[r2SCAN+U] Cu3Ga2RhO6 in P63/mcm: K0 = 173 GPa
[DFT-r2SCAN] monoclinic V₃N in #4: K0 = 243 GPa